Calculated properties

- Ca6CoNiTi2O12 [R32]: CHGNet 0.3.0 (machine-learned potential) v_t (polycrystal) 3.449 km s⁻¹, elastic Debye temperature θ_D 497.4 K
- Ba4Si3GeO12 [P1]: rigid-ion Morse (force field) v_t (polycrystal) 2.117 km s⁻¹, elastic Debye temperature θ_D 274.4 K
- Sr2Ca2SnGe [Pmn21]: PET-OMat-S (machine-learned potential) v_t (polycrystal) 2.259 km s⁻¹, elastic Debye temperature θ_D 231.9 K
- Ga3AlN2P2 [Cm]: PBEsol v_t (polycrystal) 3.888 km s⁻¹, elastic Debye temperature θ_D 519.3 K